Simulation summary

compound	space group	functional	incompressibility [GPa]
ZrMnCoSn	F-43m, no. 216	HSE06	181